Simulation summary

rev-vdW-DF2 run on W6Si3C2N (P2) (remark: doubtful: it includes the strain energy of another functional's geometry) finished: formation energy referenced to the Pmm2 phases of W2SiN and W2SiC = -10.36 meV per atom